Calculated properties

amorphous oxide of Ga and Zn in the atomic ratio 5:1, Ga atom (bonded to 4 O; 2.90 Å from the defect) at an O vacancy holding two H (charge 0; as two H on metals; the missing O was bonded to 2 Ga and 1 Zn; nearest metals Ga at 1.7 Å, Ga at 1.9 Å, Zn at 2.0 Å, Ga at 3.0 Å and Ga at 3.2 Å) / LAK on r2SCAN geometries (remark: such values missed their lab check; a learned potential made the glass) / nuclear quadrupole coupling constant C_Q of ⁷¹Ga -21.6 MHz